Relaxed structures from a DFT study of Ge on Zn's site in Zn4SeS3 (P-43m)

They can include metastable forms and reference structures, such as a clean host or a free molecule. Learned potentials proposed many of the starting structures, and made any amorphous part.

A periodic cell (GeS18Se6Zn23, charge +2), relaxed in r2SCAN with forces of up to 0.27 eV/Å left:
48
Lattice="-5.4591 -5.4591 5.4591 -5.4591 5.4591 5.4591 -5.4591 0 -10.9182" pbc="T T T"
Zn -6.91 -1.439 -9.462
Zn -6.9 1.325 -6.825
Se -10.905 0.016 -5.454
S -8.176 2.73 -5.471
Se -10.897 -5.443 -5.438
S -8.23 -2.789 -5.384
Se -5.464 -0.007 -5.444
Ge -9.536 -4.095 -4.078
Zn -9.509 1.401 -4.055
Zn -6.814 -1.363 -3.969
S -10.853 -2.792 -2.78
S -8.185 0.016 -2.723
S -2.724 0.005 -2.715
S -10.93 2.723 -2.721
Zn -14.923 -1.442 -1.451
Zn -6.81 -3.976 -1.356
Zn -9.434 -1.381 -1.369
Zn -4.06 -1.377 -1.382
Zn -12.291 1.323 -1.441
Zn -6.843 1.412 -1.385
Zn -9.571 4.017 -1.352
S -8.192 -2.738 0.022
Se -10.898 -0.012 -0.021
Se -5.464 0.005 0.006
S -8.177 2.751 -0.011
Zn -12.263 -1.433 1.345
Zn -9.526 -4.05 1.434
Zn -6.854 -1.383 1.403
Zn -9.485 1.4 1.388
Zn -4.09 1.407 1.402
Zn -6.857 4.084 1.4
S -10.928 -2.709 2.739
S -5.448 -2.744 2.717
S -8.174 0.01 2.727
S -2.749 -0.015 2.74
S -13.689 0.059 2.682
S -10.888 2.727 2.725
S -5.466 2.749 2.74
Zn -6.904 -3.994 4.011
Zn -9.507 -1.376 4.044
Zn -4.131 -1.384 4.035
Zn -6.863 1.409 4.057
Se -10.929 -0.002 5.433
S -8.198 -2.736 5.461
S -8.177 2.746 5.457
Zn -6.883 -1.373 6.778
Zn -9.525 1.399 6.818
S -8.185 -0.015 8.164

A periodic cell (GeS18Se6Zn23), relaxed in r2SCAN:
48
Lattice="-5.4591 -5.4591 5.4591 -5.4591 5.4591 5.4591 -5.4591 0 -10.9182" pbc="T T T"
Zn -6.834 -1.373 -9.501
Zn -6.91 1.398 -6.824
S -8.075 -2.559 -5.672
Se -5.423 0.021 -5.477
Se -10.867 -5.396 -5.412
S -8.21 2.724 -5.427
Zn -6.832 -1.367 -4.087
Zn -9.515 1.382 -4.053
Ge -9.351 -3.91 -3.897
S -5.477 -2.723 -2.718
S -8.19 -0.019 -2.729
S -2.696 -0.012 -2.715
S -10.884 2.729 -2.749
S -5.405 2.665 -2.724
S -11.129 -2.571 -2.618
Zn -14.957 -1.374 -1.373
Zn -9.551 -1.371 -1.377
Zn -4.06 -1.393 -1.398
Zn -12.279 1.405 -1.445
Zn -6.858 1.385 -1.398
Zn -9.511 3.97 -1.328
S -8.188 -2.733 -0.028
Se -10.932 0.022 0.033
Se -5.455 0.003 0.007
S -8.167 2.674 0.063
Zn -9.46 -4.081 1.398
Zn -12.25 -1.49 1.399
Zn -6.887 -1.387 1.379
Zn -4.068 1.442 1.385
Zn -6.837 4.05 1.413
Zn -9.526 1.392 1.451
S -5.489 -2.706 2.711
S -2.728 0.049 2.686
S -8.185 0 2.75
S -5.439 2.746 2.761
S -13.49 -0.245 2.885
Zn -9.527 -1.402 4.05
Zn -4.091 -1.328 3.969
Zn -6.847 -4.041 4.071
Zn -12.29 1.359 4.086
Zn -6.856 1.414 4.073
S -8.196 -2.716 5.444
Se -10.879 -0.002 5.493
Se -5.466 0 5.459
S -8.17 2.76 5.469
Zn -6.949 -1.329 6.84
Zn -9.522 1.454 6.866
S -8.226 0.057 8.201

A periodic cell (GeS18Se6Zn23, charge -2), relaxed in r2SCAN with forces of up to 0.14 eV/Å left:
48
Lattice="-5.4591 -5.4591 5.4591 -5.4591 5.4591 5.4591 -5.4591 0 -10.9182" pbc="T T T"
Zn -6.838 1.343 -6.811
S -8.021 -2.51 -5.777
Se -10.899 -0.017 -5.456
S -8.197 2.703 -5.474
Se -5.502 -0.063 -5.369
Zn -4.041 1.332 -4.072
Zn -9.501 1.421 -4.056
Zn -12.278 4.065 -4.085
Zn -7.022 -1.614 -3.854
Ge -9.086 -3.746 -3.759
S -2.663 0.004 -2.738
S -8.209 0.068 -2.675
S -10.908 2.701 -2.748
S -5.385 2.671 -2.717
S -11.063 -2.576 -2.563
Zn -7.353 -3.516 -1.956
Zn -12.307 1.364 -1.458
Zn -3.929 -1.363 -1.351
Zn -6.835 1.432 -1.386
Zn -9.551 -1.323 -1.321
Zn -9.57 3.954 -1.282
Se -5.433 -0.01 0.001
S -8.235 -2.681 0.072
Se -10.98 0.052 0.101
S -8.153 2.658 0.085
Zn -12.312 -1.506 1.436
Zn -6.845 -1.409 1.404
Zn -4.038 1.436 1.355
Zn -6.78 4.097 1.351
Zn -9.472 1.366 1.476
S -5.453 -2.732 2.705
S -2.707 0.057 2.658
S -5.445 2.708 2.71
S -8.143 -0.037 2.775
S -10.706 2.775 2.789
S -13.49 -0.347 2.984
Zn -4.077 -1.329 3.933
Zn -6.805 -4.09 4.072
Zn -9.576 -1.351 4.113
Zn -6.837 1.405 4.072
Zn -4.094 4.056 4.069
S -8.173 -2.712 5.421
Se -10.988 0.089 5.386
Se -5.471 5.418 5.434
S -8.157 2.693 5.502
Zn -9.568 1.337 6.816
Zn -6.896 -1.393 6.858
S -8.223 -0.006 8.176

A periodic cell (GeS18Se6Zn23, charge -4), relaxed in r2SCAN with forces of up to 0.14 eV/Å left:
48
Lattice="-5.4591 -5.4591 5.4591 -5.4591 5.4591 5.4591 -5.4591 0 -10.9182" pbc="T T T"
S -8.171 0.083 -8.199
Zn -6.891 1.557 -6.772
S -8.165 -2.546 -5.591
Se -5.467 0.08 -5.453
Se -10.926 0.076 -5.428
S -8.268 2.844 -5.409
Zn -6.841 -1.384 -4.111
Zn -9.475 1.457 -3.98
Ge -8.922 -4.513 -3.436
S -10.954 2.8 -2.775
S -11.213 -2.583 -2.746
S -2.684 -0.087 -2.728
S -8.181 -0.046 -2.708
S -5.323 2.562 -2.667
S -13.681 0.127 -2.63
Zn -9.021 -2.272 -2.089
Zn -9.835 4.716 -1.99
Zn -7.046 -4.059 -1.576
Zn -4.06 -1.424 -1.41
Zn -6.865 1.438 -1.36
Zn -12.219 1.49 -1.267
Se -10.806 -0.072 -0.111
Se -5.441 -0.038 0.029
S -8.15 -2.75 0.123
S -8.165 2.571 0.173
Zn -12.777 -0.622 1.097
Zn -1.391 -1.315 1.33
Zn -6.833 3.997 1.337
Zn -9.457 -4.111 1.45
Zn -6.897 -1.362 1.443
Zn -9.572 1.295 1.406
Zn -4.049 1.417 1.389
S -10.892 2.734 2.723
S -5.439 2.72 2.741
S -5.491 -2.65 2.784
S -8.214 -0.029 2.827
S -12.971 -0.848 3.406
Zn -4.043 -1.282 4.036
Zn -6.92 -4.042 4.052
Zn -9.626 -1.436 4.098
Zn -6.873 1.422 4.063
Se -5.531 -5.361 5.403
S -8.215 -2.679 5.479
S -8.203 2.737 5.48
Se -10.851 0.074 5.565
Zn -6.982 -1.24 6.887
Zn -9.533 1.46 6.957
Zn -9.607 -1.329 9.55

A periodic cell (GeS18Se6Zn23, charge -3, atomic moments summing to 0.5 μB), relaxed in r2SCAN with forces of up to 0.11 eV/Å left:
48
Lattice="-5.4591 -5.4591 5.4591 -5.4591 5.4591 5.4591 -5.4591 0 -10.9182" pbc="T T T"
Zn -6.813 -1.337 -9.503
Zn -6.813 1.413 -6.823
S -8.09 -2.414 -5.868
S -8.209 2.748 -5.454
Se -5.581 -0.062 -5.325
Ge -8.542 -4.201 -4.068
Zn -4.072 1.344 -4.11
Zn -12.341 -1.405 -3.991
Zn -9.495 1.428 -4.048
Zn -7.177 -1.823 -3.783
S -2.669 0.039 -2.76
S -11.004 -2.688 -2.691
S -13.675 0 -2.69
S -8.214 0.037 -2.696
S -10.904 2.724 -2.733
Zn -7.31 -3.648 -1.959
Zn -9.6 -1.393 -1.409
Zn -3.905 -1.339 -1.358
Zn -12.33 1.4 -1.393
Zn -6.847 1.461 -1.437
Zn -9.652 3.957 -1.189
S -8.235 -2.711 0
Se -10.911 0.028 0.043
Se -5.444 0.018 -0.029
S -8.159 2.613 0.122
Zn -6.871 -1.408 1.335
Zn -4.069 1.466 1.344
Zn -6.801 4.099 1.343
Zn -12.411 -1.33 1.417
Zn -9.478 1.338 1.5
S -10.852 -2.748 2.697
S -5.482 -2.697 2.677
S -2.74 0.115 2.655
S -5.462 2.736 2.73
S -8.131 -0.054 2.778
S -10.649 2.782 2.814
S -13.366 -0.484 3.29
Zn -4.159 -1.238 3.905
Zn -6.839 -4.042 4.063
Zn -9.59 -1.358 4.102
Zn -6.867 1.433 4.083
Zn -4.13 4.105 4.123
S -8.191 -2.679 5.432
Se -10.928 0.097 5.447
Se -5.507 -5.411 5.456
Se -5.487 0.028 5.484
S -8.147 2.739 5.537
Zn -9.525 1.357 6.869

A periodic cell (GeS18Se6Zn23, charge -1, atomic moments summing to 0.5 μB), relaxed in r2SCAN:
48
Lattice="-5.4591 -5.4591 5.4591 -5.4591 5.4591 5.4591 -5.4591 0 -10.9182" pbc="T T T"
Zn -6.899 1.38 -6.856
S -8.055 -2.564 -5.678
Se -5.415 0.021 -5.481
S -8.221 2.701 -5.47
Se -10.829 -5.374 -5.371
Zn -6.842 -1.378 -4.077
Zn -9.518 1.396 -4.059
Ge -9.024 -3.653 -3.568
S -10.926 2.703 -2.762
S -5.431 -2.693 -2.727
S -8.186 0.012 -2.729
S -2.687 -0.016 -2.716
S -5.403 2.662 -2.728
S -11.136 -2.56 -2.621
Zn -6.958 -4.001 -1.497
Zn -9.527 -1.396 -1.396
Zn -4.031 -1.392 -1.393
Zn -12.307 1.369 -1.449
Zn -6.862 1.404 -1.398
Zn -9.551 3.931 -1.347
S -8.196 -2.707 0.033
Se -10.935 0.012 0.031
Se -5.461 -0.004 0.003
S -8.181 2.665 0.067
Zn -9.46 -4.091 1.411
Zn -12.266 -1.524 1.361
Zn -6.876 -1.383 1.418
Zn -9.538 1.383 1.449
Zn -4.064 1.43 1.38
Zn -6.834 4.069 1.379
S -5.488 -2.721 2.725
S -2.732 0.028 2.672
S -5.456 2.74 2.731
S -8.199 -0.002 2.761
S -13.482 -0.348 2.896
Zn -4.081 -1.352 3.977
Zn -6.8 -4.111 4.115
Zn -9.556 -1.393 4.071
Zn -6.857 1.414 4.061
Zn -4.118 4.106 4.11
S -8.203 -2.726 5.427
Se -10.94 0.046 5.435
Se -5.468 -0.006 5.45
S -8.178 2.736 5.466
Zn -6.96 -1.343 6.828
Zn -9.555 1.423 6.844
Zn -6.807 4.109 6.802
S -8.256 0.033 8.184

A periodic cell (GeS18Se6Zn23, charge +1, atomic moments summing to 0.7 μB), relaxed in r2SCAN with forces of up to 0.18 eV/Å left:
48
Lattice="-5.4591 -5.4591 5.4591 -5.4591 5.4591 5.4591 -5.4591 0 -10.9182" pbc="T T T"
Zn -6.88 -1.415 -9.475
Zn -6.891 1.379 -6.819
S -8.127 -2.656 -5.524
Se -10.914 0.015 -5.452
Se -5.439 0.013 -5.454
S -8.189 2.735 -5.442
Ge -9.491 -4.036 -4.032
Zn -6.814 -1.36 -4.018
Zn -9.508 1.394 -4.048
S -10.985 -2.655 -2.667
S -5.443 -2.72 -2.719
S -8.177 0.009 -2.719
S -2.715 0.003 -2.717
S -10.9 2.735 -2.729
S -5.437 2.719 -2.715
Zn -6.813 -4.023 -1.357
Zn -14.936 -1.416 -1.42
Zn -9.481 -1.36 -1.357
Zn -4.049 -1.383 -1.384
Zn -12.278 1.38 -1.428
Zn -6.845 1.405 -1.384
Zn -9.526 4.014 -1.345
S -8.181 -2.723 0.01
Se -10.91 0.015 0.019
Se -5.452 0.006 0.009
S -8.169 2.724 0.024
Zn -9.493 -4.055 1.417
Zn -12.262 -1.446 1.388
Zn -6.859 -1.378 1.403
Zn -9.498 1.407 1.425
Zn -4.069 1.42 1.399
Zn -6.846 4.069 1.414
S -5.458 -2.718 2.724
S -8.178 0.008 2.743
S -2.728 0.021 2.726
S -5.45 2.742 2.746
S -13.574 -0.072 2.8
Zn -6.885 -4.005 4.036
Zn -4.096 -1.353 4.019
Zn -9.513 -1.385 4.057
Zn -6.856 1.413 4.065
Se -5.482 5.444 5.437
S -8.193 -2.718 5.464
Se -10.903 0 5.472
S -8.174 2.744 5.466
Zn -6.901 -1.351 6.828
Zn -9.517 1.424 6.853
S -8.194 0.024 8.193

A periodic cell (GeS18Se6Zn23, charge -2), relaxed in r2SCAN with forces of up to 0.10 eV/Å left:
48
Lattice="-5.4591 -5.4591 5.4591 -5.4591 5.4591 5.4591 -5.4591 0 -10.9182" pbc="T T T"
Zn -6.827 1.33 -6.831
S -8.043 -2.525 -5.817
S -8.208 2.698 -5.5
Se -5.564 -0.089 -5.355
Zn -4.074 1.317 -4.123
Zn -9.506 1.402 -4.082
Ge -9.073 -3.789 -3.777
Zn -7.223 -1.839 -3.696
S -2.682 0.005 -2.776
S -10.913 2.689 -2.772
S -8.239 0.046 -2.683
S -5.403 2.664 -2.744
S -11.052 -2.595 -2.605
Zn -7.235 -3.71 -1.839
Zn -12.334 1.357 -1.499
Zn -3.928 -1.366 -1.38
Zn -6.853 1.417 -1.418
Zn -9.587 -1.325 -1.327
Zn -9.636 3.964 -1.266
S -8.252 -2.694 0.035
Se -5.446 -0.02 -0.032
Se -11.006 0.058 0.083
S -8.168 2.655 0.052
Zn -4.053 1.42 1.332
Zn -6.808 4.083 1.334
Zn -12.327 -1.511 1.408
Zn -6.859 -1.422 1.372
Zn -9.474 1.364 1.451
S -2.714 0.051 2.632
S -5.461 -2.735 2.67
S -8.153 -0.049 2.748
S -5.459 2.701 2.683
S -10.697 2.755 2.782
S -13.52 -0.382 2.978
Zn -4.088 -1.332 3.91
Zn -6.822 -4.092 4.027
Zn -6.854 1.402 4.049
Zn -4.117 4.053 4.05
Zn -9.584 -1.369 4.077
S -8.189 -2.727 5.392
Se -5.455 -0.021 5.433
Se -11 0.077 5.363
Se -5.49 5.428 5.402
S -8.163 2.693 5.482
Zn -6.9 -1.411 6.823
Zn -9.572 1.338 6.792
Zn -6.817 4.062 6.814
S -8.238 -0.03 8.138

A periodic cell (GeS18Se6Zn23, charge -2), relaxed in r2SCAN:
48
Lattice="-5.4591 -5.4591 5.4591 -5.4591 5.4591 5.4591 -5.4591 0 -10.9182" pbc="T T T"
Zn -6.821 1.338 -6.811
S -8.018 -2.493 -5.805
Se -10.894 -0.015 -5.455
S -8.188 2.708 -5.48
Se -5.536 -0.076 -5.337
Zn -4.061 1.339 -4.091
Zn -9.495 1.426 -4.06
Zn -12.271 4.069 -4.086
Ge -9.056 -3.758 -3.778
Zn -7.116 -1.708 -3.769
S -2.667 0.022 -2.752
S -8.225 0.072 -2.662
S -10.899 2.71 -2.749
S -5.39 2.68 -2.714
S -11.029 -2.591 -2.574
Zn -7.295 -3.588 -1.909
Zn -12.314 1.372 -1.477
Zn -3.916 -1.352 -1.358
Zn -6.837 1.433 -1.385
Zn -9.569 -1.305 -1.301
Zn -9.598 3.974 -1.254
Se -5.426 -0.005 -0.004
S -8.237 -2.681 0.058
Se -11 0.065 0.104
S -8.158 2.662 0.082
Zn -6.791 4.101 1.348
Zn -12.32 -1.499 1.441
Zn -6.843 -1.409 1.391
Zn -4.036 1.443 1.355
Zn -9.467 1.365 1.474
S -2.702 0.065 2.65
S -5.447 -2.731 2.689
S -5.45 2.714 2.706
S -8.14 -0.039 2.77
S -10.685 2.773 2.797
S -13.5 -0.35 3.001
Zn -4.081 -1.319 3.92
Zn -6.804 -4.081 4.061
Zn -9.572 -1.348 4.112
Zn -6.835 1.404 4.07
Zn -4.098 4.057 4.069
S -8.169 -2.711 5.418
Se -10.989 0.094 5.385
Se -5.473 5.428 5.428
S -8.15 2.7 5.497
Zn -9.554 1.338 6.809
Zn -6.878 -1.405 6.859
S -8.216 -0.018 8.168

A periodic cell (GeS18Se6Zn23, charge -2), relaxed in r2SCAN with forces of up to 0.14 eV/Å left:
48
Lattice="-5.4591 -5.4591 5.4591 -5.4591 5.4591 5.4591 -5.4591 0 -10.9182" pbc="T T T"
Zn -6.891 1.375 -6.847
S -7.996 -2.546 -5.645
Se -5.396 0.033 -5.49
S -8.219 2.7 -5.473
Se -10.912 -0.014 -5.447
Zn -6.804 -1.378 -4.031
Zn -9.513 1.418 -4.047
Ge -9.149 -3.768 -3.662
S -2.689 -0.028 -2.717
S -8.159 0.057 -2.731
S -10.928 2.692 -2.735
S -5.387 2.662 -2.707
S -11.158 -2.541 -2.584
Zn -7.411 -3.484 -1.931
Zn -9.413 -1.497 -1.454
Zn -3.991 -1.397 -1.362
Zn -12.294 1.346 -1.406
Zn -6.848 1.429 -1.379
Zn -9.511 3.946 -1.365
Se -10.884 -0.028 0.003
Se -5.447 -0.016 0.011
S -8.178 2.655 0.083
S -8.164 -2.675 0.168
Zn -6.8 4.093 1.348
Zn -9.46 -4.094 1.426
Zn -12.256 -1.51 1.365
Zn -9.523 1.341 1.448
Zn -4.047 1.408 1.376
Zn -6.832 -1.362 1.489
S -2.727 0.012 2.688
S -5.456 2.705 2.704
S -10.797 2.787 2.73
S -5.45 -2.729 2.765
S -8.176 0.001 2.809
S -13.411 -0.37 2.936
Zn -4.049 -1.373 4.021
Zn -6.829 -4.107 4.089
Zn -9.594 -1.351 4.129
Zn -6.842 1.421 4.087
Zn -4.114 4.054 4.067
S -8.202 -2.725 5.433
Se -11.001 0.097 5.402
Se -5.483 5.41 5.443
S -8.192 2.694 5.502
Zn -6.956 -1.353 6.844
Zn -9.593 1.345 6.843
Zn -6.835 4.054 6.831
S -8.248 0.022 8.203

A periodic cell (GeS36Se12Zn47, charge +2), relaxed in r2SCAN:
96
Lattice="5.4591 10.9182 5.4591 5.4591 5.4591 -10.9182 -5.4591 10.9182 -5.4591" pbc="T T T"
Zn 1.332 14.922 -12.272
S 2.727 13.643 -10.929
Se 0.013 16.37 -10.888
S 2.738 19.099 -10.89
Zn 4.016 9.553 -9.591
Zn 1.398 12.299 -9.518
Zn -1.418 14.952 -9.522
Zn 4.044 14.973 -9.518
Zn 1.409 17.773 -9.48
Zn 4.082 20.43 -9.483
S 5.529 8.137 -8.227
S 2.744 10.894 -8.19
S -0.013 13.634 -8.18
S 5.456 13.647 -8.197
S 2.72 16.355 -8.181
S 5.461 19.076 -8.179
S 2.726 21.82 -8.19
S 5.462 24.538 -8.191
Zn 1.397 9.493 -6.878
Zn -1.345 12.23 -6.899
Zn 4.072 12.314 -6.873
Zn 1.395 14.958 -6.851
Zn 6.842 14.97 -6.861
Zn 4.046 17.754 -6.852
Zn 1.39 20.417 -6.867
Zn 6.844 20.424 -6.873
Zn 4.021 6.771 -6.805
Zn 6.949 9.559 -6.806
Zn 4.05 23.196 -6.85
S 2.74 8.175 -5.474
Se 5.459 10.895 -5.48
S 2.734 13.629 -5.473
S 8.197 13.654 -5.46
Se -0.017 16.356 -5.457
Se 5.449 16.359 -5.462
S 2.715 19.088 -5.462
S 8.175 19.088 -5.454
Se 5.464 21.819 -5.456
S 2.732 24.554 -5.471
Se -5.448 10.918 -5.448
Se 0.033 10.912 -5.448
S -2.768 13.596 -5.391
Zn 1.401 6.839 -4.062
Zn -1.35 9.461 -4.13
Zn 4.069 9.498 -4.066
Ge -4.074 12.284 -4.075
Zn 1.44 12.315 -4.052
Zn 6.863 12.298 -4.062
Zn 4.053 14.958 -4.07
Zn 1.402 17.762 -4.053
Zn 6.82 17.758 -4.062
Zn 4.06 20.405 -4.082
Zn 9.464 14.915 -3.984
Zn -1.345 15.019 -3.971
S -2.76 10.971 -2.763
S 2.731 5.436 -2.716
S -0.009 8.184 -2.733
S 5.447 8.17 -2.727
S 2.74 10.897 -2.74
S 0.03 13.64 -2.723
S 5.458 13.629 -2.747
S -2.717 16.398 -2.719
S 2.731 16.36 -2.733
S 8.174 16.371 -2.731
S 0 19.114 -2.721
S 5.449 19.095 -2.728
S 2.731 21.83 -2.746
Zn 1.477 20.375 -1.455
Zn 1.33 4.093 -1.444
Zn -1.414 6.848 -1.416
Zn 4.049 6.854 -1.388
Zn 1.403 9.515 -1.416
Zn 4.069 12.296 -1.415
Zn 6.838 14.946 -1.402
Zn 1.437 14.971 -1.377
Zn 4.07 17.737 -1.41
Zn -1.372 17.783 -1.373
Zn -1.336 12.39 -1.338
Se 0.01 5.476 0.009
S 2.723 8.188 -0.003
Se -0.005 10.896 -0.007
Se 5.457 10.9 -0.011
S 2.741 13.617 0.001
Se 0.003 16.353 0.002
Se 5.464 16.359 0.004
S 2.729 19.079 0.002
Zn 1.411 6.88 1.41
Zn 4.058 9.511 1.383
Zn 1.405 12.306 1.404
Zn 6.858 12.299 1.36
Zn 4.048 14.965 1.383
Zn 1.398 17.735 1.397
S 2.741 10.901 2.74
S 5.466 13.629 2.715
S 2.733 16.357 2.731
Zn 4.008 12.374 4.006

A periodic cell (GeS36Se12Zn47), relaxed in r2SCAN:
96
Lattice="5.4591 10.9182 5.4591 5.4591 5.4591 -10.9182 -5.4591 10.9182 -5.4591" pbc="T T T"
Zn 1.39 14.88 -12.259
S 2.713 19.093 -10.959
Se 0.005 10.919 -10.923
S 2.761 13.602 -10.882
Se 0.004 16.378 -10.942
Zn 3.965 9.588 -9.537
Zn 1.403 12.316 -9.509
Zn -1.396 14.98 -9.539
Zn 4.08 14.969 -9.519
Zn 1.403 17.771 -9.535
Zn 4.046 20.419 -9.546
S 2.698 10.96 -8.152
S 0.036 13.68 -8.226
S 5.484 13.657 -8.177
S 2.739 16.379 -8.208
S 5.454 19.109 -8.203
S 2.729 21.823 -8.203
S 5.457 24.54 -8.193
S 5.214 8.321 -8.068
Zn -1.344 12.307 -6.955
Zn 1.384 9.521 -6.86
Zn 6.802 9.534 -6.852
Zn 1.408 14.999 -6.865
Zn 6.877 14.998 -6.85
Zn 4.057 17.776 -6.878
Zn 1.388 20.434 -6.874
Zn 6.848 20.432 -6.875
Zn 4.046 23.217 -6.866
Zn 3.974 6.845 -6.808
Zn 4.064 12.348 -6.85
S -2.608 13.782 -5.716
Se -0.021 10.921 -5.463
S 2.713 13.655 -5.458
S 8.219 13.671 -5.455
Se 0.023 16.416 -5.47
Se 5.454 16.383 -5.467
S 2.725 19.104 -5.476
S 8.171 19.108 -5.467
S 2.696 8.215 -5.433
Se -5.367 11.003 -5.374
Se 5.454 10.957 -5.436
Zn 1.409 6.852 -4.072
Zn -1.34 9.423 -4.077
Zn 4.055 9.534 -4.061
Zn 1.388 12.311 -4.062
Zn 6.877 12.337 -4.053
Zn -1.392 14.992 -4.123
Zn 4.051 14.977 -4.076
Zn 6.858 17.774 -4.057
Zn 4.057 20.425 -4.087
Zn 9.552 15 -4.045
Zn 1.408 17.794 -4.047
Ge -3.869 12.505 -3.877
S 2.765 5.501 -2.771
S 5.463 8.195 -2.752
S 2.732 21.826 -2.753
S 0.038 8.139 -2.712
S 2.714 10.916 -2.729
S -0.034 13.637 -2.749
S 5.446 13.646 -2.739
S -2.737 16.348 -2.741
S 2.721 16.365 -2.737
S 8.174 16.365 -2.732
S 0.009 19.131 -2.706
S 5.455 19.107 -2.74
S -2.598 10.668 -2.601
Zn 1.381 4.13 -1.504
Zn -1.39 6.835 -1.396
Zn 4.069 6.885 -1.406
Zn 1.398 9.505 -1.392
Zn -1.389 12.267 -1.394
Zn 4.045 12.314 -1.414
Zn 1.381 14.961 -1.414
Zn 6.836 14.966 -1.409
Zn -1.412 17.77 -1.418
Zn 4.054 17.762 -1.421
Zn 1.419 20.461 -1.377
Se 0.013 5.452 0.009
S 2.746 8.199 0.017
Se 0.035 10.917 0.028
Se 5.456 10.923 -0.012
S 2.723 13.648 -0.011
S 8.184 13.648 -0.011
Se -0.013 16.368 -0.017
Se 5.453 16.376 -0.006
S 2.728 19.082 -0.009
Zn 1.413 6.861 1.407
Zn 4.072 9.539 1.411
Zn 1.422 12.322 1.416
Zn 6.863 12.317 1.391
Zn 4.048 14.973 1.383
Zn 1.396 17.752 1.391
S 5.453 13.648 2.707
S 2.73 16.372 2.725
S 2.762 10.94 2.759
Zn 4.095 12.338 4.091

A periodic cell (GeS36Se12Zn47, charge -1, atomic moments summing to 0.5 μB), relaxed in r2SCAN:
96
Lattice="5.4591 10.9182 5.4591 5.4591 5.4591 -10.9182 -5.4591 10.9182 -5.4591" pbc="T T T"
Se 0.096 16.471 -16.275
Zn 1.367 14.853 -12.274
S 2.748 13.584 -10.883
Se 0.013 16.367 -10.934
S 2.702 19.111 -10.892
Zn 3.984 9.55 -9.536
Zn 1.4 12.299 -9.51
Zn 6.865 12.319 -9.51
Zn -1.392 14.968 -9.536
Zn 4.069 14.982 -9.547
Zn 1.399 17.765 -9.508
Zn 4.046 20.43 -9.527
S 2.697 10.939 -8.163
S 0.024 13.647 -8.219
S 5.458 13.655 -8.193
S 2.734 16.367 -8.193
S 5.456 19.104 -8.2
S 2.719 21.829 -8.188
S 8.182 21.827 -8.188
S 5.432 24.527 -8.201
S 5.227 8.319 -8.052
Zn 1.386 9.512 -6.857
Zn 6.85 9.51 -6.876
Zn -1.364 12.286 -6.925
Zn 4.072 12.317 -6.859
Zn 1.388 14.981 -6.863
Zn 6.866 14.981 -6.866
Zn 4.056 17.772 -6.875
Zn 1.38 20.431 -6.87
Zn 6.852 20.419 -6.867
Zn 4.035 23.225 -6.861
Zn 3.993 6.83 -6.82
S -2.586 13.787 -5.7
Se -0.015 10.901 -5.453
S 2.725 13.647 -5.473
S 8.194 13.667 -5.452
Se 0.018 16.404 -5.458
Se 5.459 16.378 -5.467
S 2.729 19.11 -5.479
S 8.177 19.091 -5.472
Se 5.456 21.83 -5.471
S 2.695 8.192 -5.433
Se 5.475 10.943 -5.44
Zn 1.404 6.837 -4.067
Zn -1.363 9.391 -4.097
Zn 4.056 9.524 -4.076
Zn 1.405 12.306 -4.07
Zn -1.409 14.973 -4.073
Zn 4.049 14.975 -4.075
Zn 9.573 15.024 -4.104
Zn 1.403 17.799 -4.056
Zn 6.863 17.774 -4.053
Zn 4.046 20.436 -4.076
Zn 6.87 12.339 -4.05
Ge -3.565 12.74 -3.577
S 2.748 5.473 -2.771
S 0.03 13.654 -2.756
S 0.035 8.128 -2.718
S 5.445 8.186 -2.741
S 2.718 10.906 -2.734
S 5.438 13.647 -2.731
S 2.723 16.373 -2.743
S 8.177 16.359 -2.736
S 0.005 19.126 -2.727
S 5.45 19.108 -2.741
S 2.719 21.82 -2.743
S -2.586 10.593 -2.586
Zn 1.378 4.09 -1.476
Zn -1.496 12.368 -1.498
Zn -1.389 6.824 -1.393
Zn 4.051 6.854 -1.406
Zn 1.369 9.523 -1.394
Zn 4.039 12.309 -1.408
Zn 1.395 14.971 -1.412
Zn 6.842 14.97 -1.413
Zn -1.403 17.805 -1.404
Zn 4.053 17.764 -1.423
Zn 1.348 20.489 -1.348
Se 0.011 5.435 0.011
S 2.721 8.188 -0.006
Se 5.448 10.917 -0.002
Se -0.025 10.956 -0.027
S 2.721 13.641 -0.004
S 8.173 13.647 -0.002
Se -0.014 16.37 -0.014
Se 5.447 16.365 -0.009
S 2.711 19.07 -0.034
Zn 4.045 9.513 1.397
Zn 1.394 12.29 1.394
Zn 6.854 12.314 1.405
Zn 4.043 14.967 1.391
Zn 1.394 17.762 1.394
S 2.735 5.477 2.732
S 2.739 10.924 2.736
S 5.439 13.639 2.712
Zn 4.115 12.264 4.111
